Simulation summary

a freestanding (100)-oriented HfO$_2$ thin film 4 cation layers thick, cut from the ferroelectric orthorhombic Pca2_1 phase (top and bottom surfaces each with 2 adsorbed H$_2$O per 25 Å² cell, polar direction c) was studied in r²SCAN+rVV10 (remark: not checked against measurements; sensitive to the arrangement of H; the k-mesh can miss a band edge), where its average bulk-based EA of the two surfaces equals 1.25 eV.